First-principles data

Mo (Im-3m), Si-O pair (Si on Mo's site and interstitial O), 108-site supercell | RPBE on rescaled r2SCAN geometries (remark: not checked against measurements; the interaction reaches far, so further shells and periodic images may matter) | E_bind for the most energetically favourable geometry found (positive if bound) 0.791 eV
Ru (ruthenium) (P63/mmc), Cu-F complex (substitutional Cu and off-center substitutional F on two Ru sites), 96-site supercell, 3.44 Å apart, on lattice sites 3.79 Å apart, sharing 2 host neighbours, F beside 3 Ru | RPBE on rescaled r2SCAN geometries (remark: the same calculation in r2SCAN missed its lab check on indium's pairs in Cu and Ag; may include binding to the vacancy beside F) | binding energy (positive for attraction) -0.002 eV
NiSi (nickel monosilicide) (Pnma), Pt-O complex (substitutional Pt and off-center substitutional O on two Ni sites), MnP type structure, 96-site supercell, 2.98 Å apart, on lattice sites 3.85 Å apart, sharing 2 host neighbours, O beside 3 Si | RPBE on rescaled r2SCAN geometries (remark: not checked against measurements; may include binding to the vacancy beside O; the interaction reaches far, so further shells and periodic images may matter) | binding energy (positive for attraction) 0.040 eV